First-principles data

When the (010) surface of Sm(NH2SO3)3·H2O in P-1 (ending in H over N, from the bulk band edges) is calculated with r2SCAN+rVV10 (remark: 4f levels left out), the valence band maximum below the vacuum level is 7.28 eV.